Calculated properties

When a free-standing (111) film of 5 cation layers cut from rhombohedral (R3) HfO2 (indexed on a 5.1 × 5.1 × 5.1 Å cell, in-plane lattice relaxed, with areas as cut, bare, faces named by its polarization as cut) is calculated with r2SCAN+rVV10 (remark: not checked against measurements), the E(parent bulk) − E(monoclinic P21/c bulk) is 189.1 meV per cation.

When a freestanding (001)-oriented ZrO2 thin film 2 cation layers thick, cut from the ferroelectric orthorhombic Pca2_1 phase (polar axis: c, substitution: O → 2 F, substitutions per face per cell: 2, cell area: 27 Å², face labels: by as-cut polarization) is calculated with PBEsol on r2SCAN+rVV10 geometries (remark: not checked against measurements), the E(parent bulk) − E(monoclinic P21/c bulk) is 52.3 meV per cation.

When a freestanding (001)-oriented Hf0.5Zr0.5O2 thin film 6 cation layers thick, cut from the ferroelectric orthorhombic Pca2_1 phase ([001] polar axis, layer-by-layer Hf/Zr ordering, H2O adsorption on both faces (4 per face per 26 Å²), faces assigned by as-cut polarity) is calculated with r2SCAN on r2SCAN+rVV10 geometries (remark: not checked against measurements), the E(parent bulk) − E(monoclinic P21/c bulk) is 55.3 meV per cation.